Simulation summary

Compound & Space group & System & Method & Remark & Result \\
\hline
Pt4AgTe8 & I-4m2 & Se substituting for Te (4-fold site), 1 in 16 & GGA-PBEsol & - & density of electronic states g(E) within roughly 0.4 eV on either side of the Fermi level 0.409 states/eV per atom \\
Hg2Zn2Se3Te & P-4m2 & neutral F interstitial, 32-atom cell & N12 & doubtful & total magnetization of the cell 0.159 μB; largest local spin magnetic moment μ$_{spin}$ 0.063 μB \\
Sr$_3$AsSb & Pmmn & Te substituting for As (Te$_{As}$), 1 in 6 & PET-OMat-S (machine-learned potential) & - & substitution energy -0.54 eV \\
KIrS2 & - & (11-20) film, about 11 Å thick (on the ordered crystal's own axes), with Cs for the outermost K & sX-LDA & - & calculated E$_g$^dir 1.157 eV \\
VNbTa$_3$ & C2/m & (1 0 0) facet, 13.2 Å film & DFT-LDA & - & calculated energy band gap 0.00 eV \\
Nb2CuSi2 & Immm & (010) surface, 12.9 Å film & GGA-PBEsol & - & calculated energy band gap 0.00 eV \\
Au2Cu3Al2 & C2/m & - & GGA-PBEsol & - & calculated energy band gap 0.00 eV \\
ScYCS & P6$_3$mc & (11$\bar{2}$0) facet, 8.9 Å film & HSE & - & calculated E$_g$^dir 1.010 eV \\
PdPtLa$_2$ & R$\bar{3}$m & (11$\bar{2}$0) facet, 4.2 Å film & HSE & - & calculated energy band gap 0.00 eV \\
CoTi$_6$S$_2$ & P31m & neutral Ti vacancy (V$_{Ti}$) (12-fold site), 27-atom cell & r²SCAN & - & density of electronic states g(E) within roughly 0.4 eV on either side of the Fermi level 0.762 states/eV per atom \\
Cu$_2$Co$_5$ & C2/m & - & HSE & - & calculated energy band gap 0.00 eV \\
HfY$_5$N$_6$ & C2/m & neutral Y vacancy (V$_{Y}$) (site 1 of 3), 36-atom cell, from the pure elements & r2SCAN+D3(BJ)-ATM & - & formation energy E$_f$ 4.86 eV \\
HgZn2SeTe2 & P3m1 & As substituting for Se (next to 4 Zn), 1 in 6 & HSE & - & calculated widest band gap in the vicinity of the Fermi level 0.820 eV; calculated E$_{LUMO}$ − E$_{HOMO}$ 0.000 eV \\
Zn$_2$Hg$_2$S$_3$Se & Cm & (0 1 0) facet, 10.0 Å film & r²SCAN & - & calculated energy band gap 1.60 eV \\
NbWS2Se2 & P3m1 & neutral Nb vacancy (next to 6 Se), 48-atom cell & GFN1-xTB (tight binding) & - & density of electronic states g(E) within roughly 0.4 eV on either side of the Fermi level 0.495 states/eV per atom \\
Sr5Tl3 & Fmmm & - & GGA-PBEsol & - & density of electronic states g(E) within roughly 0.4 eV on either side of the Fermi level 1.117 states/eV per atom \\